cubic Au4Al in P213 was studied in r2SCAN+SOC (remark: doubtful: it includes the strain energy of another functional's geometry), where its formation energy equals -0.22 eV/atom.
Within TASK, a neutral copper-site vacancy in rhombohedral Ba2IrCu in R3m (simulation box of 28 atoms) is found to have a density of states within about 0.4 eV of the Fermi level of 0.548 states/eV per atom.